{"formula": "Al3IrNi2Y3", "sg": "P-62m", "xc": "r2SCAN-L", "DOS within ~0.2 eV of EF [states/eV per atom]": 0.806}
{"formula": "IrCo2Cu2Al5", "sg": "C2/m", "xc": "BLYP", "DOS within ~0.2 eV of EF [states/eV per atom]": 0.447}
{"formula": "Cu3Pd3Pt", "sg": "R-3", "case": "(10-11) surface plane, 11.0 Å film", "xc": "GGA-PBEsol", "DOS within ~0.2 eV of EF [states/eV per atom]": 1.044}
{"formula": "Ti4TaRu", "sg": "C2/m", "case": "(110) surface, 11.6 Å film", "xc": "r2SCAN+SOC", "DOS within ~0.2 eV of EF [states/eV per atom]": 1.152}
{"formula": "NbO2", "sg": "P-1", "case": "(010) surface plane, 8.6 Å film", "xc": "r²SCAN", "DOS within ~0.2 eV of EF [states/eV per atom]": 0.154}
{"formula": "Ru", "sg": "R-3m", "case": "(0001) surface plane, 10.7 Å film", "xc": "optB86b-vdW", "DOS within ~0.2 eV of EF [states/eV per atom]": 1.100}
{"formula": "ScNi2Sb", "sg": "P63/mmc", "case": "(10-10) surface, 7.2 Å film", "xc": "r2SCAN+rVV10", "DOS within ~0.2 eV of EF [states/eV per atom]": 0.642}
{"formula": "Pd5Cu4", "sg": "I4/mmm", "case": "(110) surface, 17.0 Å film", "xc": "GGA-PBEsol", "remark": "doubtful", "DOS within ~0.2 eV of EF [states/eV per atom]": 0.852}
{"formula": "BiInS2", "case": "(100) thin film, about 12 Å thick (on the ordered crystal's own axes)", "xc": "r²SCAN", "DOS within ~0.2 eV of EF [states/eV per atom]": 0.097}
{"formula": "AgEuFSe", "sg": "P4/nmm", "xc": "r²SCAN", "DOS within ~0.2 eV of EF [states/eV per atom]": 2.035, "spin polarisation near the Fermi level [%]": 99.12, "largest single-site spin moment (m_max) [Bohr magnetons]": 6.539}
{"formula": "Ir2MgRhY3Zn2", "sg": "Amm2", "case": "(010) surface plane, 12.3 Å film", "xc": "r²SCAN", "DOS within ~0.2 eV of EF [states/eV per atom]": 0.337}
{"formula": "Al4Fe3", "sg": "I4/mmm", "case": "(100) surface plane, 7.4 Å film", "xc": "r²SCAN", "DOS within ~0.2 eV of EF [states/eV per atom]": 0.533, "spin polarisation near the Fermi level [%]": -23.61, "largest single-site spin moment (m_max) [Bohr magnetons]": 2.870}
{"formula": "NiSe", "sg": "P4_2/mnm", "case": "(101) surface plane, 9.3 Å film", "xc": "DFT-LDA", "DOS within ~0.2 eV of EF [states/eV per atom]": 0.866}
{"formula": "Nb8Rh", "sg": "I4/mmm", "xc": "TM", "DOS within ~0.2 eV of EF [states/eV per atom]": 0.886}
{"formula": "GaRhSb", "sg": "F-43m", "case": "(110) surface plane, 4.3 Å film", "xc": "EV93", "DOS within ~0.2 eV of EF [states/eV per atom]": 0.689}
{"formula": "C2TaZr", "sg": "C2/m", "case": "(010) surface plane, 6.4 Å film", "xc": "r²SCAN", "DOS within ~0.2 eV of EF [states/eV per atom]": 0.507}
{"formula": "Mg4In5Ga", "sg": "P4/mmm", "case": "(110) surface, 9.1 Å film", "xc": "r²SCAN", "DOS within ~0.2 eV of EF [states/eV per atom]": 0.408}
{"formula": "CuPd3Zn", "sg": "Cmcm", "case": "(001) surface plane, 8.1 Å film", "xc": "HSE", "DOS within ~0.2 eV of EF [states/eV per atom]": 0.223}
{"formula": "CoFeNiPt", "sg": "R3m", "case": "(11-20) surface plane, 5.2 Å film", "xc": "r²SCAN", "DOS within ~0.2 eV of EF [states/eV per atom]": 0.852, "spin polarisation near the Fermi level [%]": -51.17, "largest single-site spin moment (m_max) [Bohr magnetons]": 3.284}
{"formula": "Ga2In2La3", "sg": "C2/m", "case": "(010) surface plane, 8.3 Å film", "xc": "HSE", "DOS within ~0.2 eV of EF [states/eV per atom]": 0.657}
{"formula": "CaCoSb2", "case": "(101) thin film, about 8 Å thick (on the ordered crystal's own axes)", "xc": "GGA-PBEsol", "DOS within ~0.2 eV of EF [states/eV per atom]": 0.470, "spin polarisation near the Fermi level [%]": -2.62}
{"formula": "Ba2Cu6P3", "sg": "P-62m", "case": "(10-10) surface plane, 6.7 Å film", "xc": "BEEF-vdW", "DOS within ~0.2 eV of EF [states/eV per atom]": 0.291}
{"formula": "Ga2La5", "sg": "C2/c", "case": "(100) surface plane, 8.0 Å film", "xc": "HSE", "DOS within ~0.2 eV of EF [states/eV per atom]": 0.849}
{"formula": "Al2Pt3", "sg": "P6_3/mmc", "case": "(0001) surface plane, 6.5 Å film", "xc": "HSE", "remark": "doubtful", "DOS within ~0.2 eV of EF [states/eV per atom]": 0.276}
{"formula": "CuGaZn3", "sg": "Cmcm", "case": "(100) surface plane, 4.3 Å film", "xc": "DFT-LDA", "DOS within ~0.2 eV of EF [states/eV per atom]": 0.370}
{"formula": "AlHfRh", "sg": "Pnma", "case": "(100) surface plane, 12.6 Å film", "xc": "HSE", "DOS within ~0.2 eV of EF [states/eV per atom]": 0.337}
{"formula": "Ta2CrS5Se", "sg": "Cm", "xc": "HSE06+D3(BJ)", "DOS within ~0.2 eV of EF [states/eV per atom]": 0.223, "spin polarisation near the Fermi level [%]": -100, "largest single-site spin moment (m_max) [Bohr magnetons]": 2.634}
{"formula": "Al2PtSiSr", "sg": "I4mm", "case": "(100) surface plane, 12.6 Å film", "xc": "GGA-PBEsol", "DOS within ~0.2 eV of EF [states/eV per atom]": 0.370}
{"formula": "Ca2InPd", "sg": "P4/mmm", "xc": "HSE", "DOS within ~0.2 eV of EF [states/eV per atom]": 0.382, "avg. Fermi velocity vF [10⁵ m/s]": 8.145}
{"formula": "BaPt3", "sg": "R-3m", "xc": "vdW-DF3-opt1", "DOS within ~0.2 eV of EF [states/eV per atom]": 0.529}
{"formula": "L12 Pt3In", "sg": "Pm-3m", "case": "(311) surface, 3.6 Å film", "xc": "HSE", "DOS within ~0.2 eV of EF [states/eV per atom]": 0.315}
{"formula": "Mn3Zn2Ga2", "sg": "C2/m", "xc": "r²SCAN", "DOS within ~0.2 eV of EF [states/eV per atom]": 0.500, "spin polarisation near the Fermi level [%]": -43.38, "largest single-site spin moment (m_max) [Bohr magnetons]": 3.305}